Calculated properties

At the PET-MAD-S 1.6 (machine-learned potential) level, LiYPo2 in R-3m shows a volume of 30.6 Å³/atom.
According to SevenNet-0 (machine-learned potential), Zn2Si2As3Sb in C2 has a volume of 23.6 Å³/atom.